Computed values

Sc2S3 [P-3m1, #164], freestanding sheet, 1L by r2SCAN+D3(BJ) => cleavage energy 0.30 J/m²